DFT results

compound & space group & system & theory & remark & volume per atom [Å^3/atom] \\
\hline
Sn2Cd2MgS5 & R-3m, no. 166 & - & mBEEF & - & 21.6 \\
Ag2FeLa4 & C2/m, no. 12 & at 6 GPa & HSE06 hybrid DFT & doubtful: it relaxed to a cell whose proportions differ from the given one's by over 8% & 24.4 \\